DFT results

Crystal	Symmetry	Case	Method	Remark	Result	expt.
GeSiCSn	#156	-	MS2	-	density of states within about 0.2 eV of the Fermi level 0.174 states/eV per atom	-
PdNiTe2Se2	P2/m	-	PBEsol	-	density of states within about 0.2 eV of the Fermi level 0.487 states/eV per atom	-
La2FeAlO6	P4/mmm	at 12 GPa	TPSS	-	density of states within about 0.2 eV of the Fermi level 0.279 states/eV per atom; spin polarisation near the Fermi level -59.74 %	-
niobium platinum telluride NbPtTe₄	#12	-	PBE+D3(BJ)	-	density of states within about 0.2 eV of the Fermi level 0.652 states/eV per atom	-
Cu-Ni-Sn compound Cu₂NiSn	#38	+1.5% [100] uniaxial strain	PBEsol	-	density of states within about 0.2 eV of the Fermi level 0.426 states/eV per atom; energy relative to the unstrained cell 1.570 meV/atom; uniaxial stress, positive in tension 2.591 GPa	-
ordered Hf₀.₅Zr₀.₅NbN₂	#25	(001) in-plane biaxial strain of -2%	PBEsol	-	density of states within about 0.2 eV of the Fermi level 0.417 states/eV per atom; energy relative to the unstrained cell 18.05 meV/atom; mean in-plane stress, positive in tension -13.45 GPa	-
Ti-Mo-Ru compound TiMoRu₂	#123	-	PBEsol	-	density of states within about 0.2 eV of the Fermi level 0.753 states/eV per atom; mean Fermi velocity 4.357 10⁵ m/s	-
ordered Ta₀.₅Nb₀.₅W	#47	-	LDA	-	density of states within about 0.2 eV of the Fermi level 0.624 states/eV per atom; mean Fermi velocity 7.048 10⁵ m/s	-
Li-In-Sn compound Li₂InSn	#225	at a pressure of 4 GPa	LDA	-	density of states within about 0.2 eV of the Fermi level 0.260 states/eV per atom	-
Ir-Co-Ag-Al compound IrCoAgAl	#216	at the lattice parameters of IrCoNiAl	r2SCAN	-	density of states within about 0.2 eV of the Fermi level 0.619 states/eV per atom; mean Fermi velocity 4.355 10⁵ m/s; spin polarisation near the Fermi level -57.60 %; largest spin moment on one atom 1.496 μB	-
titanium tungsten silicide TiWSi	#189	-	PBE	-	density of states within about 0.2 eV of the Fermi level 0.875 states/eV per atom	-
Pb₃SiGe₄	#156	at the lattice parameters of Sn₃SiGe₄	PBE+D3(BJ)	-	density of states within about 0.2 eV of the Fermi level 0.111 states/eV per atom	-
Ag-Cu-Sn compound Ag₂CuSn	#156	at a pressure of 10 GPa	r2SCAN	doubtful	density of states within about 0.2 eV of the Fermi level 0.287 states/eV per atom	-
Ga₄AsBi₃	#38	at the lattice parameters of Ga₄AsSb₃	PBE	-	density of states within about 0.2 eV of the Fermi level 0.098 states/eV per atom	-
C49-TiSi₂	-	+1% [010] uniaxial strain	PBE	-	density of states within about 0.2 eV of the Fermi level 0.271 states/eV per atom; energy relative to the unstrained cell 0.632 meV/atom; uniaxial stress, positive in tension 1.677 GPa	-
B2 CoFe	#221	-	PBEsol	-	density of states within about 0.2 eV of the Fermi level 0.723 states/eV per atom; mean Fermi velocity 3.848 10⁵ m/s; spin polarisation near the Fermi level -56.16 %; largest spin moment on one atom 2.740 μB	ordered moment = 3 μB (CuZn type, for Fe, ordered state)
TaWS₂Se₂	#156	at a pressure of 1.5 GPa	r2SCAN	-	density of states within about 0.2 eV of the Fermi level 0.410 states/eV per atom	-
Ti-Ni-Cu-Al compound TiNiCuAl	#99	(001) in-plane biaxial strain of -1.2%	PBE	doubtful	density of states within about 0.2 eV of the Fermi level 0.796 states/eV per atom; largest spin moment on one atom 0.363 μB; energy relative to the unstrained cell 1.960 meV/atom	-
Ga₂InAsSb₂	#156	-	r2SCAN+SOC	-	density of states within about 0.2 eV of the Fermi level 0.044 states/eV per atom	-
As	Cmce	-1.5% uniaxial strain along [001]	LDA	-	density of states within about 0.2 eV of the Fermi level 0.113 states/eV per atom; energy relative to the unstrained cell 0.666 meV/atom; uniaxial stress, positive in tension -0.634 GPa	-
Co-Ag-Cu compound CoAg₂Cu₂	#160	(0001) in-plane biaxial strain of +1.5%	PBEsol	-	density of states within about 0.2 eV of the Fermi level 0.636 states/eV per atom; spin polarisation near the Fermi level -52.59 %; largest spin moment on one atom 1.671 μB; mean in-plane stress, positive in tension 3.807 GPa	-
face-centered cubic W	-	-	rSCAN	-	density of states within about 0.2 eV of the Fermi level 1.248 states/eV per atom	-
BaLu2Zr	P-6m2	-	rSCAN	-	density of states within about 0.2 eV of the Fermi level 1.037 states/eV per atom; mean Fermi velocity 2.916 10⁵ m/s	-
niobium manganese nitride NbMnN	#109	(001) in-plane biaxial strain of +1%	PBEsol	-	density of states within about 0.2 eV of the Fermi level 0.580 states/eV per atom; largest spin moment on one atom 1.993 μB; energy relative to the unstrained cell 2.960 meV/atom; mean in-plane stress, positive in tension 4.159 GPa	-